{"formula": "FePdP", "sg": "P4/nmm, no. 129", "xc": "DFT-PBEsol", "lowest optical phonon at the zone centre (negative if imaginary) [cm⁻¹]": 75.41}
{"formula": "Ti5MoCu2", "sg": "I4/mmm, no. 139", "xc": "DFT-PBEsol", "lowest optical phonon at the zone centre (negative if imaginary) [cm⁻¹]": 55.97}
{"formula": "K5H4F", "sg": "Immm, no. 71", "xc": "DFT-PBEsol", "lowest optical phonon at the zone centre (negative if imaginary) [cm⁻¹]": 74.60}
{"formula": "Sc5Ru4In", "sg": "P4/mmm, no. 123", "xc": "PET-MAD-S 1.6 (machine-learned potential)", "lowest optical phonon at the zone centre (negative if imaginary) [cm⁻¹]": 47.56}
{"formula": "HgInPSe", "sg": "R3m, no. 160", "xc": "DFT-PBEsol", "lowest optical phonon at the zone centre (negative if imaginary) [cm⁻¹]": 30.46}
{"formula": "Pd3Ge4", "sg": "R-3m, no. 166", "xc": "MACE-MPA-0 (machine-learned potential)", "lowest optical phonon at the zone centre (negative if imaginary) [cm⁻¹]": 52.66}
{"formula": "RuIr3Co", "sg": "C2/m, no. 12", "xc": "DFT-PBEsol", "lowest optical phonon at the zone centre (negative if imaginary) [cm⁻¹]": 79.08}
{"formula": "Ga2Al3As5", "sg": "Cm", "xc": "PET-OMAD-S (machine-learned potential)", "lowest optical phonon at the zone centre (negative if imaginary) [cm⁻¹]": 66.00}
{"formula": "La6ZnIn5", "sg": "Cmmm", "xc": "PET-OMat-S (machine-learned potential)", "lowest optical phonon at the zone centre (negative if imaginary) [cm⁻¹]": 14.50}
{"formula": "RhAuSn2", "sg": "P-3m1", "xc": "DFT-PBEsol", "lowest optical phonon at the zone centre (negative if imaginary) [cm⁻¹]": 84.29}
{"formula": "AuSnBi", "sg": "F-43m, no. 216", "xc": "PET-OMAD-S (machine-learned potential)", "lowest optical phonon at the zone centre (negative if imaginary) [cm⁻¹]": 83.33}
{"formula": "La3Pd2Si2N3", "sg": "I4/mmm", "xc": "PET-OMAD-S (machine-learned potential)", "lowest optical phonon at the zone centre (negative if imaginary) [cm⁻¹]": -75.05}